crystal	symmetry	method	per cent change in a-axis length for a unit-cell volume change of 1 per cent	percent change in lattice parameter c per 1% change in volume
intermetallic SrPt5	P6/mmm	r²SCAN	0.41	0.18